Simulation summary

compound & system & method & quadrupole coupling eQVzz/h of ⁶⁹Ga [MHz] & net spin on the atom (in its Voronoi cell) [electrons] \\
\hline
gallium nitride & Ga on the N site (Ga$_{N}$), charge -1, spin 1/2, about Cs symmetry, nucleus: Ga with 3 N at 1.97 to 1.98 Å and 1 Ga at 2.20 Å, 2.2 Å from the atom with the most spin & PBEsol on HSE06 geometries & -24.3 & 0.018 \\